rev-vdW-DF2 gives SiH2Cl adsorbed on the I-precovered (5.6 nm⁻²), Si-terminated (112) surface of tetragonal MoSi2 (A = 1.24 nm²) (remark: this method missed its lab check on clean surfaces; the surface itself rearranges; the layer rearranges into a higher form than its reference, and a lower one may exist; an adsorbed state may be short-lived; the search may have missed a lower arrangement of the layer) a ΔE_form with SiH4, HCl and H2 gases as the energy reference of -0.71 eV and a ΔE_ads relative to the clean surface (positive = weaker adsorption) of 0.95 eV.
rev-vdW-DF2 on r2SCAN+rVV10 geometries predicts that one N2 molecule in ZrSiO4 in non-crystalline form (lowest-energy site in one cell, centered 2.44 Å from the nearest atom of the pristine glass, shortest contact N–O 2.52 Å) (remark: not checked against measurements; a learned potential made the glass; bonds of the glass change) has an E_sol (vs. free gas, < 0 if bound) of 0.41 eV.
r²SCAN predicts that AlAs (F-43m) with Zn on 6.25% of the Al sites (1.4×10²¹ cm⁻³) (periodic array of neutral dopants, at the undoped r2SCAN lattice, no spin-orbit coupling) (remark: not checked against measurements) has an EV − EF of 0.201 eV and a CBM position above EF of 1.959 eV.
optB86b-vdW on r2SCAN geometries predicts that Bi diffusion via vacancies in cubic NbC (Fm-3m, no. 225) (on the C sublattice, in a pair with one C vacancy) (remark: not checked against measurements) has a vacancy–solute binding energy, positive for attraction of 0.11 eV.
HISS predicts that interstitial Li atom in the vicinity of the a-Al2O3/a-InGa3Zn2O8 interface (0.6 Å into the amorphous Al2O3 from interface 2, bonded to 1 Al + 5 O at charge +1) (remark: one site in one model; shallow levels aren't counted) has a lowest-formation-energy charge state across the whole amorphous InGa3Zn2O8 band gap of 1 e.
r²SCAN predicts that interstitial O in amorphous In-Ga-Zn oxide (In:Ga:Zn = 1:4:1) (charge -2, as an oxide ion, with O bonded to Ga at 1.88 Å, Zn at 1.99 Å, Zn at 2.06 Å, Ga at 2.22 Å) (remark: a learned potential made the glass) has a highest harmonic vibrational frequency of the defect atoms (host fixed) of 543 cm^-1 and a Bader charge on that O atom of -1.30 e.
rev-vdW-DF2 with spin-orbit coupling predicts that 6-layer MoS2 in AbA BcB AbA CaC AbA BcB stacking (atomic planes listed from the bottom, A/B/C for anions and a/b/c for cations) (remark: not checked against measurements) has a layer 6 contribution to the VBM (layers counted from the bottom) of 2 %, an EC − E_vac,top at 0.56 of the Γ→K path of -4.687 eV, a share of the CBM partial charge density in layer 1 from the bottom of 3 %, a share of the CBM partial charge density in layer 2 from the bottom of 8 %, a share of the CBM partial charge density in layer 3 from the bottom of 24 % and a share of the CBM partial charge density in layer 4 from the bottom of 41 %.
GGA-PBEsol predicts that Ag diffusion along the Σ11 [1-10] symmetric tilt boundary with a (113) boundary plane in fcc Ir (remark: the same calculation in r2SCAN missed its lab check) has an Em(Ag_Ir–V_Ir) along [1-10] of 1.75 eV and an Em(Ag_Ir–V_Ir) along [33-2] of 2.82 eV.
PBEsol ΔSCF on r2SCAN geometries gives Al on Y's site next to Al on Y's site in cubic Y2O3 (Ia-3) (charge 0, on the Y site with 6 O at 2.25 to 2.33 Å and the Y site with 6 O at 2.28 Å, atom: Al with 5 O at 1.85 to 2.05 Å, part of the defect) (remark: such values missed their lab check, which had only other elements) an Al 2p XPS chemical shift vs. Al on the Y site (q = 0) of -0.02 eV.
r2SCAN ΔSCF on r2SCAN+rVV10 geometries predicts that an F atom (bonded to Cl, and to Hf of the surface) of intact adsorbed ClF3 on fluorinated m-HfO2(001) with 7.6 bridging F/nm² (adsorbed at a surface density of 0.95 × 10¹⁴ per cm²) (remark: its lab check passed, but had no case like this; one of several forms of this termination; the surface is metastable, as it has a lower form; at best metastable, as a reacted form is lower; less sure, as electrons probably drifted into a level that the hole pulls down) has a binding energy Eb of the fluorine 1s level with respect to the vacuum level of the surface without adsorbates (calibrated to one measured line) of 691.61 eV.
PBEsol on HSE06 geometries predicts that a Ti substitutional on Al complexed with a Li substitutional on Al in w-AlN (charge 0, spin 1/2, about Cs symmetry, nucleus: Al with 4 N at 1.87 to 1.90 Å, 1.89 Å from the atom with the most spin) (remark: the isotropic part lacks core polarization) has an isotropic hyperfine parameter a for ²⁷Al of -19.4 MHz and a ²⁷Al anisotropic hyperfine constant b (A∥ = a + 2b) of 0.90 MHz.
harmonic transition-state theory on r2SCAN+rVV10//rev-vdW-DF2 gives chd* → cyclo[CH2CHCHCHCHCH]* + H* on Ru(0001) with 7.9 CO nm⁻² preadsorbed (1.02 nm² cell, chd: 1,3-cyclohexadiene) (remark: the same calculation in rev-vdW-DF2 missed its lab check on clean surfaces' barriers; any barrier to entering the layer is left out; may be too fast, as any rise to the separated fragments isn't counted) a log10 γ (reaction probability per gas-phase collision with the surface, no blocking by the layer, 300 °C) of 0.0.
GGA-PBEsol gives the band of the O-H stretch of hydrogen-bonded OH bonded to Si (the higher in wavenumber of 2 such; one mode per cell) at the reacting site before the step In-O-H* + HfCl4 → In-O-HfCl3* + HCl (earlier: InMe3 binds at O-H and loses Me as CH4, then H2O replaces the grafted group's Me with OH, releasing CH4 (twice)) on α-cristobalite SiO2(101) with 4.9 single silanols per nm² (1.6 nm² cell) (remark: not checked against measurements) a surface-normal component of the infrared intensity per cell of 240 km/mol.
ωB97X-D3(BJ) gives gaseous V(SiH3)3⁻ (quartet, rearranged, anion of: tris(silyl)vanadium) a V Hirshfeld charge of 0.16 e and an unpaired spin population on vanadium from Hirshfeld analysis of 2.83.
r2SCAN+rVV10 on r2SCAN geometries predicts that Ru interstitial in a-SrTiO3 (most stable site in each amorphous cell, cell-averaged) (remark: not checked against measurements; a learned potential made the glass) has a (+4/+3) transition level above the valence band of 0.82 eV, a (+3/+2) triple donor level above the valence band of 1.65 eV, a (+2/+1) double donor level above the valence band of 2.07 eV and a (+1/0) donor level above the valence band of 2.48 eV.
harmonic transition-state theory on rev-vdW-DF2 predicts that the reaction SiIN(CH3)2* → SiN(CH3)2* + I* on Si/Ti-terminated C54-TiSi2(131) (axes a < b < c) (remark: this method missed its lab check on barriers) has a log10 of the reverse reaction rate per site in s⁻¹ at unit coverages and 300 °C of 5.9.